DD-PBE0 on HSE06 geometries predicts that Os<sub>Ti</sub> in rutile O<sub>2</sub>Ti (charge 0, spin 1, about D2h symmetry, nucleus: Ti with 6 O at 1.92 to 1.97 Å, 3.59 Å from the atom with the most spin, mean of 4 alike) (remark: hardly checked against measurements for such a metal) has an isotropic HFCC of titanium-47 of 0.42 MHz and a ⁴⁷Ti anisotropic hyperfine coupling b (A∥ = a + 2b) of 0.08 MHz.
r²SCAN on HSE06 geometries predicts that the Va<sub>O</sub>–Ti<sub>Hf</sub> pair in polar orthorhombic HfO<sub>2</sub> (Pca2<sub>1</sub>, no. 29) (charge -2, spin 1, on the O site with 4 Hf at a mean 2.18 Å, about C1 symmetry, nucleus: Ti with 6 O at 2.19 to 2.36 Å, part of the defect and with the most spin) (remark: transition-metal guests' couplings missed their lab check; much of the isotropic part may be the PAW potential's error; the electron may be partly the host's own; the orbital term is left out, and may be large; in a test radical the isotropic part was over 25% off the all-electron value) has an isotropic HFCC of titanium-47 of 8.24 MHz.